At the rev-vdW-DF2 level, solid Hf(C6H10NO2)2(OtBu)2 (C6H10NO2 has SMILES CC([O-])=CC(=O)N(C)C) (molecular crystal, space group C2/c, 2 formula units per primitive cell, hypothetical packing copied from the Ti analogue) shows a d_avg(Hf–O) of 2.075 Å, a shortest nonbonded H...H distance between molecules of 2.27 Å, a closest intermolecular O···C contact of 3.19 Å, a closest intermolecular C···H contact of 2.96 Å and a closest intermolecular Hf···C contact of 4.04 Å. According to rev-vdW-DF2, solid Hf(C6H6NO)2(NMe2)2 (C6H6NO has SMILES Cc1cccc([O-])n1) (molecular crystal, space group P-1, 2 formula units per primitive cell, hypothetical packing copied from the Ti analogue) has a d_avg(Hf–O) of 2.131 Å, a d_avg(Hf–N) of 2.202 Å, a closest intermolecular C···H contact of 2.54 Å, a closest intermolecular O···H contact of 2.42 Å and a shortest nonbonded H...H distance between molecules of 2.26 Å. According to rev-vdW-DF2, solid Hf(C16H34N2O2)(OiPr)2 (C16H34N2O2 has SMILES CN(CCN(C)CC([O-])C(C)(C)C)CC([O-])C(C)(C)C) (molecular crystal, space group P-1, 2 formula units per primitive cell, hypothetical packing copied from the Ti analogue) has a d_avg(Hf–O) of 2.002 Å, a d_avg(Hf–N) of 2.423 Å, a shortest nonbonded H...H distance between molecules of 2.16 Å, a closest intermolecular C···H contact of 2.82 Å and a closest intermolecular O···H contact of 2.73 Å.